{"compound": "Ru_Al substitution at the CSL Σ3 (112)[1-10] symmetric tilt boundary in Al3Sc with the L1_2 structure", "system": "one solute atom per 1.64 nm²", "method": "RPBE", "remark": "not checked against measurements; the cut leaves faces that lie above the crystal's plain ones", "Rice-Wang strengthening energy per solute atom (positive = strengthening, negative = embrittling), solute left at its as-cleaved site [eV]": 1.29}
{"compound": "I adsorbed on clean Ir(100), coverage 13.6 nm⁻²", "system": "reaction 1/2 I2(g) → I(surface), 1.18 nm² cell", "method": "r2SCAN+rVV10", "remark": "this method missed its lab check; a rebuilt layer, which a real surface needn't reach", "mean reaction energy between zero coverage and this coverage [eV]": -1.28, "mean energy of reaction for raising the coverage from 10.2 per nm² to this value [eV]": -0.49}
{"compound": "H at a subsurface interstitial site of Rh(111)", "system": "1.8 H atoms/nm², most stable site 2.15 to 4.3 Å deep", "method": "RPBE on rescaled rev-vdW-DF2 geometries", "absorption energy of H relative to ½ H2(g) (negative = exothermic) [eV]": 0.42}
{"compound": "reaction NiCp2(g) + 20 H2O(g) → Ni(s) + 10 CO2(g) + 25 H2(g)", "method": "rev-vdW-DF2", "remark": "this method missed its lab check, putting depositions too far uphill", "reaction energy from total electronic energies [eV]": 6.92, "ΔG_rxn (200 °C, each gas at 1 bar) [eV]": -4.23, "ΔG_rxn (300 °C, each gas at 1 bar) [eV]": -5.66, "ΔG_rxn (400 °C, each gas at 1 bar) [eV]": -7.15}
{"compound": "CH2CHCH2 on Al/Co-terminated CoAl(110) in the presence of preadsorbed AlCl (6.6 × 10¹⁴ cm⁻²)", "system": "0.91 nm² cell", "method": "rev-vdW-DF2", "remark": "an adsorbed state may be short-lived", "smallest bond length between C of the adsorbate and Co of the surface [Å]": 2.08, "longest intra-adsorbate C-H bond length [Å]": 1.11, "longest C-C bond length in the adsorbate [Å]": 1.48}
{"compound": "V-doped 2H-WSe2 (P63/mmc, 12.5% of W sites substituted, 2.0×10²¹ cm⁻³)", "system": "bulk layered crystal, periodic array of neutral dopants, at the undoped r2SCAN+rVV10 lattice, no spin-orbit coupling", "method": "LAK on r2SCAN+rVV10 geometries", "remark": "not checked against measurements", "mean energy of the majority-spin V d level in the conduction band above the valence band edge [eV]": 1.59, "low-energy edge of the majority-spin vanadium d level in the conduction band, referenced to the valence band top [eV]": 0.91, "top of the V d level for majority spin inside the conduction band, VBM-referenced [eV]": 2.73, "filling of the majority-spin V d level in the conduction band [%]": 0.0, "share on V of the majority-spin V d level in the conduction band [%]": 46}
{"compound": "clean MgO(100) surface", "system": "one impact of a neutral 5 eV H atom, incident along the normal, aimed at a point 0.1 Å from the highest Mg atom, on a line that passes 0.10 Å from Mg at the top and 0.09 Å from O 2.1 Å below the top, slab at 0 K", "method": "r2SCAN molecular dynamics", "remark": "one trajectory, not a mean", "final kinetic energy of the remaining atoms after 79 fs [eV]": 0.37, "change in potential energy ΔU at the end of the trajectory, t = 79 fs [eV]": 0.27, "energy lost to the surrounding solid (modeled as damping) by the end of the simulation at 79 fs [eV]": 0.01}
{"compound": "fluorinated rutile SnO2(110), with 9.3 F per nm²", "system": "reaction Sn* + 4 F* + N2H4(g) → Sn vacancy + SnF4(N2H4)(g) at a top Sn atom (originally bonded to 5 O and 1 F), 1.29 nm² cell", "method": "HSE06-D3(BJ)//r2SCAN+rVV10", "remark": "not checked against measurements; sensitive to the slab's thickness", "overall reaction energy per atom removed [eV]": 4.43}
{"compound": "zinc-blende GaAs", "space_group": "F-43m", "system": "N on As's site next to interstitial H, net spin 1 μB at charge 0 and 0 μB at charge -1, in a metastable form at charge -1", "method": "HISS", "remark": "such barriers missed their lab check, and real ones can be far lower", "Eb,n (classical, CC diagram, q = 0 before capture) [eV]": 0.03, "Marcus-theory energy barrier to electron capture, initial charge 0 [eV]": 0.03, "Marcus barrier height for hole trapping at the defect with charge -1 [eV]": 1.19}
{"compound": "attack of HF2⁻, accompanied by NH4⁺, that cleaves the Si–Ge bond of SiH(GeH3)2-GeH3 (a molecular model of SiGe) in water", "system": "3 further explicit waters, etchant at 1 mol/L, its parts already together, associative path", "method": "r2SCAN-D4/SMD//B3LYP-D4", "remark": "this method missed its lab check; the change with temperature is unreliable; ωB97M-V's barriers for Ge and SiGe are far above those from measured etch rates", "common logarithm of the transition-state theory (TST) rate per bond per second with 1 molar pre-associated etchant at 80 °C": -3.1}
{"compound": "(10-10) face of α-quartz SiO2 carrying 7.6 vicinal silanol groups per nm²", "system": "etch step (*O)3SiF + HF(g) + HF(g) → (*O)2SiF2 + *OH + HF(g) (HF breaking the Si-O back bond, with a second HF as the proton's relay), 1.31 nm² cell", "method": "HSE06-D3(BJ)//r2SCAN+rVV10", "remark": "the reference surface relaxed to a lower form", "theoretical band gap of the thin slab before the reaction step, including surface states [eV]": 7.34, "vacuum-aligned HOMO level of the starting slab [eV]": -9.11, "pre-reaction lowest unoccupied energy level of the slab with respect to vacuum [eV]": -1.77, "theoretical thin-slab band gap including surface states at the transition state [eV]": 7.36, "theoretical post-step slab gap (thin slab, incl. surface states, free of gaseous products) [eV]": 7.46, "top of the slab's occupied states relative to vacuum at the end of the step, with any evolved gas removed [eV]": -9.42}
{"compound": "bilayer of H-WSTe (Te-W-S from the bottom) on H-WSTe (S-W-Te from the bottom) with its upper layer shifted 5/6 of the cell's long diagonal from AbA AcA stacking", "system": "sites lettered from the bottom, anions in capitals, AbA BaB is at 1/3", "method": "r2SCAN+rVV10", "remark": "not checked against measurements", "energy relative to AbA BaB stacking [meV per unit cell]": 59.93, "interlayer separation measured between the facing planes of atoms [Å]": 4.059}
{"compound": "gaseous SnMe3(SMe)", "system": "name: (methanethiolato)trimethyltin", "method": "binary-encounter-Bethe (BEB) theory on G0W0 levels//ωB97X-D3(BJ)", "remark": "not checked against measurements", "Maxwellian electron-impact ionization rate coefficient at Te = 2 eV [m³/s]": 8.1e-16, "Maxwellian electron-impact ionization rate coefficient at Te = 3 eV [m³/s]": 5.9e-15, "Maxwellian electron-impact ionization rate coefficient at Te = 5 eV [m³/s]": 3.5e-14, "Maxwellian electron-impact ionization rate coefficient at Te = 10 eV [m³/s]": 1.7e-13}
{"compound": "4H-SiC", "space_group": "P63mc", "system": "N on C's site next to O on C's site, on the hexagonal site of C and the quasi-cubic site of C, net spin 1 μB at charge 0 and 0 μB at charge -1, in a metastable form at charge -1", "method": "HISS", "remark": "one charge is never the lowest (negative U); such barriers missed their lab check, and real ones can be far lower", "Eb,n (classical, CC diagram, q = 0 before capture) [eV]": 0.10, "Marcus-theory energy barrier to electron capture, initial charge 0 [eV]": 0.11, "Marcus barrier height for hole trapping at the defect with charge -1 [eV]": 2.43}
{"compound": "the reaction Ru(acac)3* → Ru(CH3C(O)CHC(CH2)O)(acac)2* + H* on Ru(0001) precovered with 5.7 NH per nm²", "system": "1.59 nm² cell, acac: acetylacetonate", "method": "optB88-vdW//rev-vdW-DF2", "remark": "the same calculation in rev-vdW-DF2 missed its lab check on clean surfaces' barriers; any barrier to entering the layer is left out", "transition-state energy relative to the gas-phase reactant [eV]": -1.82}
{"compound": "wurtzite gallium mononitride", "space_group": "P6_3mc, hexagonal", "system": "Sc_Ga–Zn_Ga, charge 0, spin 1/2, about Cs symmetry, nucleus: Ga with 4 N at 1.91 to 1.95 Å, 3.82 Å from the atom with the most spin, mean of 2 alike", "method": "HSE", "remark": "the isotropic part lacks core polarization", "⁶⁹Ga isotropic hyperfine coupling [MHz]": -16.2, "⁶⁹Ga anisotropic hyperfine parameter b (A∥ = a + 2b) [MHz]": -0.28}
{"compound": "amorphous Ga-Zn-O with Ga:Zn = 1:2", "system": "O atom (neighbours Ga at 1.83 Å (which has 4 O), Zn at 1.90 Å (3 O), Zn at 2.01 Å (4 O); 2.82 Å from the defect) at an O vacancy (charge 0; the missing O was bonded to 1 Ga and 3 Zn; nearest metals Zn at 1.5 Å, Ga at 1.7 Å, Zn at 2.0 Å, Zn at 3.1 Å and Zn at 3.2 Å), 1 eV broadening, energy scale calibrated to ZnO's measured peak", "method": "r2SCAN with a full core hole", "remark": "such values missed their lab check; a learned potential made the glass", "oxygen K-edge XAS onset (0.25 Mb cross-section threshold) [eV]": 531.56, "O K-edge XAS centroid (528–548 eV) [eV]": 538.95, "E_peak (O K-edge XAS, peak 1 of 5) [eV]": 534.5, "O K-edge XAS peak position (peak 2 of 5) [eV]": 537.7, "energy of the 3rd of 5 absorption maxima at the oxygen K edge [eV]": 540.2, "O K-edge NEXAFS peak position (4th of 5) [eV]": 543.4}
{"compound": "sinoite (disilicon dinitride oxide)", "system": "Co_Si, charge +1, spin 3, about C1 symmetry, nucleus: N with 2 Si at 1.75 to 1.76 Å and 1 Co at 1.91 Å, 1.91 Å from the atom with the most spin", "method": "HSE", "isotropic hyperfine parameter A_iso of ¹⁴N [MHz]": 10.8, "axial part b of the ¹⁴N hyperfine interaction (A∥ = a_iso + 2b) [MHz]": 4.66, "¹⁴N nuclear quadrupole coupling constant [MHz]": 3.28, "quadrupolar asymmetry parameter ηQ": 0.22, "Voronoi spin population of the atom [electrons]": 0.798, "integrated s spin density inside the atomic PAW sphere [electrons]": 0.031}
{"compound": "amorphous Ga2O3", "system": "Ga atom (bonded to 4 O; 3.85 Å from the defect) at interstitial H (charge -1; as a hydroxyl; nearest metals Ga at 2.4 Å, Ga at 2.5 Å, Ga at 2.7 Å, Ga at 3.3 Å and Ga at 3.3 Å)", "method": "r²SCAN", "remark": "such values missed their lab check; a learned potential made the glass; metals trap two of the electrons; includes a lasting rearrangement of the glass", "nuclear quadrupole coupling constant C_Q of ⁷¹Ga [MHz]": 13.2, "ηQ": 0.66}
{"compound": "Mo in place of one Si atom 1.6 Å below the Ni/Si-terminated NiSi(010) surface", "system": "axes b < a < c", "method": "rev-vdW-DF2", "remark": "a host atom moved far off its site; metastable, as a structure with a displaced host atom lies lower", "h_Mo above the clean-surface top atomic plane [Å]": -1.34, "off-site displacement of Mo [Å]": 0.67, "minimum Mo–Ni interatomic distance [Å]": 2.38, "minimum Mo–Si interatomic distance [Å]": 2.40, "partial charge on Mo from Bader analysis [e]": 0.37, "largest shift in a host atom's position [Å]": 1.50}
{"compound": "amorphous mixed oxide of indium, gallium and zinc in the atomic proportions 3:2:1", "system": "In atom (with a share of the trapped electrons; neighbours O at 2.25, 2.30, 2.31, 2.34 and 2.44 Å; nearest metal In at 3.09 Å; 3.0 Å from the defect) at interstitial H (charge -1; as a hydroxyl; nearest metals Ga at 2.5 Å, In at 2.7 Å, In at 2.9 Å, In at 2.9 Å and In at 3.0 Å)", "method": "r²SCAN", "remark": "a learned potential made the glass; it may ionize in a larger cell; metals trap two of the electrons, and in HSE06 such forms are almost never as stable as charge +1; includes a lasting rearrangement of the glass", "gain ΔNs in sphere-integrated s-state occupation, referenced to the same atom in the defect-free system": 0.14}
{"compound": "amorphous In-Ga-O with In:Ga = 2:1", "system": "In atom (bonded to 5 O; 3.66 Å from the defect) at an O vacancy holding one H (charge -1; as H on metal; the missing O was bonded to 2 In and 1 Ga; nearest metals Ga at 1.9 Å, In at 2.2 Å, In at 2.3 Å, In at 3.0 Å and In at 3.6 Å)", "method": "r²SCAN", "remark": "not checked against measurements; a learned potential made the glass; it may ionize in a larger cell; metals trap two of the electrons, and in HSE06 such forms are almost never as stable as charge +1; includes a lasting rearrangement of the glass; without the cell's charged background, about 0.2 eV higher per unit of positive charge; with the core hole its sign may differ", "In 1s XPS binding energy shift (initial-state approximation) referenced to the mean of all In sites in the defect-free film [eV]": -0.03, "initial-state ΔBE(In 1s) vs. the same atom without the defect [eV]": -0.07}
{"compound": "Sb2Te3", "system": "recoiling Te atom, tetradymite structure, bonded to 6 Sb, 140-atom cell at 0 K, at r2SCAN+rVV10's lattice, kicked about 3° off the line of one of its bonds, towards that neighbour, 3° from pointing at a bonded neighbour, 132° from the c axis, on a line that passes 0.2 Å from the Sb atom 3.2 Å ahead, one trajectory after a recoil of 9.09 eV", "method": "r2SCAN molecular dynamics", "time to peak potential energy [fs]": 229.1, "PKA displacement at the potential energy maximum [Å]": 0.57, "minimum Sb–Sb distance reached in the cell [Å]": 3.55, "Sb–Te distance of closest approach in the simulation cell [Å]": 2.14, "minimum Te–Te distance reached in the cell [Å]": 2.36}
{"compound": "prereaction complex for the ligand exchange ZnCl2(g) + SiH2I2(g) → ZnClI(g) + SiH2ClI(g)", "system": "singlet", "method": "ωB97X-D3(BJ)", "ΔS with respect to the free reactants at 298 K and 1 bar [J/(mol K)]": -142.3, "d(Zn–I) of the additional bond between the reactants [Å]": 2.95, "Mayer bond order for the additional inter-reactant Zn-I bond": 0.24, "net charge of the first reactant fragment from Hirshfeld population analysis [e]": -0.27}